{"formula": "amorphous 5:1:3 indium-gallium-zinc oxide", "case": "Zn atom (bonded to 4 O; 3.84 Å from the defect) at an O vacancy (charge 0; the missing O was bonded to 2 In and 2 Zn; nearest metals Zn at 1.7 Å, Zn at 1.8 Å, In at 2.4 Å, In at 2.7 Å and Zn at 2.7 Å)", "xc": "HSE06 on r²SCAN geometries", "remark": "such values missed their lab check; a learned potential made the glass", "electric quadrupole interaction constant C_Q(⁶⁷Zn) [MHz]": -31.4}
{"formula": "otherwise hydrogen-terminated Si(110) surface", "case": "reaction H2O(g) → OH* + H* (dissociative adsorption) at two bonded surface atoms (bare Si and bare Si), 1.25 nm² surface cell", "xc": "HSE06-D3(BJ)//r²SCAN+rVV10 with a ωB97M-V cluster correction", "remark": "not checked against measurements", "E_ads of the unreacted molecule (negative = bound) [eV]": -0.97, "reaction energy relative to the separated reactants [eV]": -2.87}
{"formula": "the aqueous cleavage of the Si-O bond of SiH2(OSiH3)-OSiH3 (a cluster model of hydrogen silsesquioxane) by H3PO4", "case": "3 further explicit waters, etchant at 1 mol/L, associative path", "xc": "LC-ωPBE-D3(BJ)/SMD//B3LYP-D4", "remark": "this method missed its lab check", "reactant-complex free energy at 25 °C, referenced to the free reactants [kJ mol⁻¹]": 30.4, "ΔG_TS1 relative to the sum of the isolated reactants (Si–O bond making, T = 25 °C) [kJ mol⁻¹]": 67.0, "relative free energy ΔG of the adduct IM1 at 25 °C (separated reactants taken as zero) [kJ mol⁻¹]": 61.1, "ΔG‡(TS2, H transfer) measured from the separated reactants at 25 °C [kJ mol⁻¹]": 62.8, "Gibbs free energy of the second intermediate (adduct) relative to the separated reactants at 25 °C [kJ mol⁻¹]": 59.9, "Gibbs free energy of the product complex relative to the separated reactants at 25 °C [kJ mol⁻¹]": 38.1}
{"formula": "orthorhombic CsHg2", "sg": "Imma, No. 74", "case": "structure optimized with r2SCAN, axes chosen so that c > b > a", "xc": "HSE06 + Boltzmann transport with a constant mean free path", "remark": "the same calculation in r2SCAN missed its lab check", "apparent carrier concentration from the magnitude of the mean Hall coefficient at 295 K [×10²² cm⁻³]": 10.9, "μH(295 K) per nm of mean free path [cm²/(V s)]": 0.192}
{"formula": "gas-phase reaction GaCl2(OCH2CF3) → GaCl2 + OCH2CF3", "xc": "PBE0-D3(BJ)", "remark": "not checked against measurements", "bond-breaking enthalpy at 298 K [kJ mol⁻¹]": 345.0, "entropy of reaction, ΔS_rxn (T = 298 K, P = 1 bar) [J/(mol K)]": 186}
{"formula": "monoclinic Ta2O5", "sg": "C2/m, No. 12", "xc": "RPBE//rev-vdW-DF2", "remark": "not checked against measurements; has imaginary modes", "Gibbs free energy of formation at 200 °C from solid Ta and O2 gas at 1 bar (harmonic approximation) [eV atom⁻¹]": -2.357, "Gibbs free energy of formation at 300 °C from solid Ta and O2 gas at 1 bar (harmonic approximation) [eV atom⁻¹]": -2.293, "Gibbs free energy of formation at 400 °C from solid Ta and O2 gas at 1 bar (harmonic approximation) [eV atom⁻¹]": -2.230}
{"formula": "a-GaZnO (Ga:Zn = 1:5)", "case": "O atom (bonded to 1 Ga and 3 Zn; 3.86 Å from the defect) at an O vacancy (charge +2; the missing O was bonded to 1 Ga and 2 Zn; nearest metals Zn at 2.3 Å, Zn at 2.6 Å, Zn at 2.7 Å, Zn at 2.7 Å and Ga at 3.1 Å)", "xc": "r²SCAN", "remark": "such values missed their lab check; a learned potential made the glass; includes a lasting rearrangement of the glass", "oxygen-17 quadrupolar coupling C_Q [MHz]": -2.70, "EFG asymmetry parameter η": 0.21}
{"formula": "Ir(111), with a quarter layer of O in fcc hollows (2×2)", "case": "Cl atom (bonded to 2 Ir of the surface) of reacted SiCl4 (split into Cl3Si (on Ir and O) and Cl (on Ir)), coverage 0.98 per nm²", "xc": "RPBE ΔSCF on r²SCAN+rVV10 geometries", "remark": "its lab check passed, but had no case like this; other products may be lower", "binding energy of the Cl 2p3/2 photoemission line (zero at the Fermi level, calibrated using one measured line) [eV]": 198.19}
{"formula": "the reaction Ru(tmm)(CO)* → Ru(tmm)* + CO* on Ru(10-15)", "case": "tmm: trimethylenemethane", "xc": "rev-vdW-DF2", "remark": "this method missed its lab check", "barrier height from the adsorbed reactant to the transition state [eV]": 0.26}
{"formula": "solid Ga(C4H11N)(Me)Cl2 (C4H11N has SMILES CC(C)(C)N)", "case": "molecular crystal, space group P212121, 4 formula units per primitive cell, hypothetical packing copied from the Al analogue", "xc": "rev-vdW-DF2", "remark": "this method missed its lab check on differences between like compounds; melting and decomposition are ignored; this method overstates metal-organics' vapor pressures, on average over tenfold; this functional's sublimation energies depend on the pseudopotentials", "log₁₀[p_vap(25 °C)/Pa]": -3.4, "log₁₀[p_vap(100 °C)/Pa]": 0.5, "log₁₀[p_vap(150 °C)/Pa]": 2.4, "log₁₀[p_vap(200 °C)/Pa]": 3.8, "T_sub(P_vap = 1 Torr) [K]": 416}
{"formula": "reaction MoCl4* + SiCl3* → MoCl3* + SiCl4* on Si-terminated hexagonal MoSi2(10-11)", "xc": "RPBE//rev-vdW-DF2", "remark": "the surface itself rearranges; only an estimate, as no saddle converged; further bonds break past the saddle", "activation barrier with respect to the separately adsorbed reactants [eV]": 0.62}
{"formula": "ZnO (P63mc) with Nb on 2.78% of the Zn sites (1.2×10²¹ cm⁻³)", "case": "periodic array of neutral dopants, at the undoped r2SCAN lattice, site symmetry m, no spin-orbit coupling", "xc": "HSE06 on r²SCAN geometries", "remark": "not checked against measurements; another form is close in energy, and other methods may prefer it", "Fermi level relative to the conduction band minimum of the undoped host at the same electron concentration with a jellium background [eV]": 1.214}
{"formula": "monoclinic HfO2", "case": "W replacing Hf (W_Hf), charge state +2", "xc": "r²SCAN", "remark": "such values missed their lab check", "initial-state ΔEB(O 1s), defective minus perfect crystal, for a single atom 1.9 Å from the defect centre (lower signed value of 2 site types there) [eV]": 1.43, "initial-state O 1s core-level binding energy shift relative to the pristine crystal for an atom 1.9 Å from the defect center (higher value of 2 inequivalent site types at that distance) [eV]": 1.76, "O 1s EB(defective) − EB(pristine), initial state only, single atom, 3rd highest value of 3 kinds of site at 2.0 Å from the defect centre [eV]": 1.07, "initial-state O 1s core-level binding energy shift relative to the pristine crystal for an atom 2.0 Å from the defect center (2nd highest value among 3 inequivalent site types at that distance) [eV]": 1.15, "initial-state O 1s BE shift vs. pristine bulk (one atom at 2.0 Å from the defect center, highest-valued of 3 distinct environments there) [eV]": 1.22, "initial-state ΔEB(O 1s), defective minus perfect crystal, for a single atom 2.2 Å from the defect centre (lower signed value of 2 site types there) [eV]": 0.62}
{"formula": "gas-phase dissociation AsH2(OtBu)⁺ → AsH2⁺ + OtBu", "xc": "ωB97M-V//ωB97X-D3(BJ)", "remark": "not checked against measurements; the ion is at best metastable", "energy change on dissociation at 0 K [eV]": 3.36}
{"formula": "N on O's site in amorphous Ga-Zn oxide (Ga:Zn = 2:1)", "case": "charge +1, as N bonded to an O, with O bonded to Ga at 1.91 Å, Ga at 2.08 Å, and N bonded to Ga at 1.87 Å, Ga at 1.98 Å, Zn at 2.00 Å", "xc": "r²SCAN", "remark": "a learned potential made the glass", "interatomic distance of the O–N bond [Å]": 1.488, "maximum harmonic wavenumber ν̃_max of the defect atoms, host held fixed [cm^-1]": 902, "QTAIM charge of that O atom [e]": -0.93, "QTAIM charge of that N atom [e]": -0.92}
{"formula": "gas-phase reaction SnEtCl3 → SnEtCl2 + Cl", "xc": "ωB97M-V//PBE0-D3(BJ)", "bond-breaking enthalpy at 298 K [kJ mol⁻¹]": 367.3, "Gibbs free energy change of the reaction at 298 K and 1 bar [kJ mol⁻¹]": 327, "Gibbs free energy change of the reaction at 500 K and 1 bar [kJ mol⁻¹]": 298, "Gibbs free energy change of the reaction at 700 K and 1 bar [kJ mol⁻¹]": 269}
{"formula": "an O vacancy with added Cl near the interface of amorphous Al2O3 on bixbyite In2O3(001)", "case": "1.9 Å into the amorphous Al2O3 from interface 1", "xc": "r²SCAN", "remark": "one site in one model; shallow levels aren't counted", "equilibrium charge state at any Fermi energy within the band gap of bixbyite-phase In2O3 [e]": 1}
{"formula": "a-SiO2 (4.1 OH/nm²)", "case": "reaction [CHO2]* + HfCp(NMe2)3 → NMe2* + [CHO2]Hf(C5H5)(NMe2)2 (HfCp(NMe2)3 = (cyclopentadienyl)tris(dimethylamido)hafnium) at a full inhibitor layer of HCOOH (bound by HCOOH + OH* → CHO2* + H2O; 4.1 per nm²), less one molecule per cell,, 1.45 nm² supercell", "xc": "rev-vdW-DF2//r²SCAN+rVV10", "remark": "not checked against measurements; one patch of a glass that a learned potential made; the slab has a lower form", "reaction energy from the separated reactants to the adsorbed products [eV]": -0.50}
{"formula": "amorphous 1:1:4 indium-gallium-zinc oxide", "case": "O atom (bonded to 1 In, 1 Ga and 2 Zn; 3.61 Å from the defect) at interstitial H (charge -1; as H on metal; nearest metals Zn at 1.6 Å, Zn at 1.7 Å, Zn at 2.9 Å, Ga at 3.2 Å and In at 3.5 Å)", "xc": "r²SCAN", "remark": "such values missed their lab check; a learned potential made the glass; usually not the lowest form at this charge; includes a lasting rearrangement of the glass", "oxygen-17 quadrupolar coupling C_Q [MHz]": 2.36, "EFG asymmetry parameter η": 0.82}
{"formula": "α-Al2O3 (surface orientation (0001), no adsorbates)", "case": "ordered monolayer of the thiol C12H23F3S (R-SH → RS* + H*, R = 12,12,12-trifluorododecyl, H* on a surface anion), grafting density 2.56 molecules/nm², 1 per simulation cell", "xc": "rev-vdW-DF2", "number of gauche defects in the tails [per cell]": 0, "average number of molecule–surface bonds [per molecule]": 1, "adsorbate sulfur to surface aluminum bond length [Å]": 2.22}
{"formula": "amorphous In-Ga oxide (In:Ga = 1:1)", "case": "Ga atom (bonded to 4 O; 3.75 Å from the defect) at interstitial H (charge +1; as a hydroxyl; nearest metals Ga at 2.4 Å, In at 2.6 Å, In at 2.6 Å, In at 2.9 Å and In at 3.2 Å)", "xc": "r²SCAN", "remark": "such values missed their lab check; a learned potential made the glass", "NQCC C_Q for Ga-71 [MHz]": 18.2, "EFG asymmetry parameter η": 0.88}
{"formula": "gas-phase reaction VI4 + H2O → VI3(OH) + HI", "xc": "ωB97M(2)//PBE0-D3(BJ)", "remark": "not checked against measurements", "ΔH_rxn at 298 K [kJ mol⁻¹]": 36.6}
{"formula": "CN* adlayer on Si-terminated ZrSi2(021) (cell axes c < a < b)", "case": "surface cell area 0.92 nm²", "xc": "r²SCAN+rVV10//rev-vdW-DF2", "remark": "not checked against measurements; lies above a mixture of thinner and denser layers in rev-vdW-DF2", "average formation energy per adsorbate at a coverage of 4.4 nm⁻², relative to gas-phase CH4, NH3 and H2 [eV]": 2.42, "average formation energy per adsorbate at a coverage of 6.6 nm⁻², relative to gas-phase CH4, NH3 and H2 [eV]": 2.60}
{"formula": "fcc Rh(100) surface covered by a thin Ti layer quenched from the melt", "case": "26 atoms/nm² layer, averaged over 2 samples, 116 Å² surface cell", "xc": "PBEsol + Boltzmann transport", "remark": "the same calculation in r2SCAN missed its lab check; a learned potential made the layer; so thin a layer can crystallize, which makes the result depend on the cell; the samples are probably one ordered structure", "1 - p (0 for a specular surface)": 0.667, "resistivity size-effect coefficient per surface, Δρ × t, thick-film limit [μΩ cm nm]": 4.47}
{"formula": "the third transition state in the aqueous cleavage of the Si-Ge bond of SiH(SiH3)2-GeH3 (a cluster model of SiGe) by water", "case": "3 further explicit waters, in pure water, direct path with no adduct; at this point: 2 H transfers", "xc": "B3LYP-D4/C-PCM", "distance between the central Si and the leaving Ge [Å]": 4.095, "imaginary frequency magnitude [cm^-1]": 1326}
{"formula": "α-Si3N4", "case": "As replacing N (As_N), Wyckoff position 6c, 3-fold coordinated by Si, mean distance 1.73 Å, elemental reservoirs", "xc": "HSE06", "remark": "not checked against measurements", "defect formation energy E^f for a mid-gap Fermi level [eV]": 5.94, "energetically most favorable charge state, Fermi level halfway between VBM and CBM [e]": 0.00, "charge-state +2 formation energy (EF at the VB maximum) [eV]": 3.75, "charge-state +1 formation energy (EF at the VB maximum) [eV]": 4.72, "charge-state 0 formation energy (EF at the VB maximum) [eV]": 5.94, "charge-state -2 formation energy (EF at the VB maximum) [eV]": 15.73}
{"formula": "amorphous In-Ga-Zn oxide (In:Ga:Zn = 2:1:1)", "case": "nearest metal to an H on metal at an O vacancy holding one H (charge -1; with two electrons trapped on metals)", "xc": "r²SCAN ΔSCF", "remark": "not checked against measurements; a learned potential made the glass; without the cell's charged background, about 0.2 eV higher per unit of positive charge; most sites may ionize in a larger cell; some sites include a lasting rearrangement of the glass; most sites are probably less stable than at charge +1", "average In 3d chemical shift at 4 indium sites from the mean indium binding energy in the defect-free film [eV]": -0.03, "In 3d BE shift vs. the defect-free film's In mean (lowest of 4 In sites) [eV]": -0.32, "In 3d BE shift vs. the defect-free film's In mean (highest of 4 sites occupied by In) [eV]": 0.15, "average Zn 2p chemical shift at 6 zinc sites from the mean zinc binding energy in the defect-free film [eV]": 0.17, "Zn 2p BE shift vs. the defect-free film's Zn mean (lowest of 6 Zn sites) [eV]": -0.11, "Zn 2p BE shift vs. the defect-free film's Zn mean (highest of 6 sites occupied by Zn) [eV]": 0.31}
{"formula": "GaAs", "case": "Ni replacing Ga (Ni_Ga), defect density 1e20 cm-3, -1 charge state, 2 unpaired spins, electron-phonon scattering not included", "xc": "r²SCAN + T-matrix and Boltzmann transport", "remark": "this method missed its lab check on dopants that give free carriers; the defect's scattering is probably a little low; leaves out scattering by the defect's spin or reorientation", "average defect scattering rate of 0.5 THz phonons from the force-constant difference alone [ns⁻¹]": 0.26, "average defect scattering rate of 1 THz phonons from the force-constant difference alone [ns⁻¹]": 11, "average defect scattering rate of 1.5 THz phonons from the force-constant difference alone [ns⁻¹]": 170, "average defect scattering rate of 2 THz phonons from the force-constant difference alone [ns⁻¹]": 43, "average defect scattering rate of 3 THz phonons from the force-constant difference alone [ns⁻¹]": 30, "average defect scattering rate of 4 THz phonons from the force-constant difference alone [ns⁻¹]": 7.6}
{"formula": "the gas-phase reaction Al(N(CH3)2)2Cl → Al(N(CH3)2)Cl + N(CH3)2", "xc": "a collision-limit estimate on PBE0-D3(BJ) with Lindemann falloff", "remark": "not checked against measurements", "decadic logarithm of the maximum rate coefficient in s⁻¹ at 300 °C in 100 Pa of N2": -12.7}
{"formula": "Co(cyclo[C(CHCH3)CHCHCHCH])(EtCp) adsorbed on Si-terminated CoSi2(111)", "xc": "optB88-vdW//rev-vdW-DF2", "remark": "the same calculation in rev-vdW-DF2 missed its lab check", "E_f [reference phases: Co(s), CH4(g), H2(g)] [eV]": 12.95}
{"formula": "hexagonal NbSi2", "xc": "r²SCAN+SOC + Boltzmann transport", "remark": "the same calculation in r2SCAN missed its lab check", "a-axis phonon-limited resistivity at 295 K [μΩ cm]": 40.0, "electrical resistivity due to phonon scattering at 295 K, current along c [μΩ cm]": 21.3, "average electrical resistivity over crystal directions at 295 K, phonon scattering only [μΩ cm]": 31.0}
{"formula": "clean (10-10) face of GaN", "case": "reaction NH3(g) → NH2* + H* (dissociative adsorption; NH2 goes to the Ga atom and H to the N atom) at two bonded surface atoms (bare Ga and bare N), 1.32 nm² surface cell", "xc": "r²SCAN+rVV10", "d(N–Ga) at the TS (bond formed) [Å]": 1.98, "d(H–N) at the TS (bond formed) [Å]": 1.39, "R(N-H) in the transition-state geometry, bond broken [Å]": 1.27, "lower bound on the imaginary frequency of the transition state [cm^-1]": 1379}